First-principles data

formula & symmetry & method & remark & mean κ_lat of the monoisotopic crystal at T = 300 K [W/mK] \\
\hline
PbBiO2Cl & Cmcm, #63 & GGA-PBEsol & doubtful: two programs disagree under PBEsol & 2.641 \\
zinc-blende GaN & - & GGA-PBEsol & - & 293.9 \\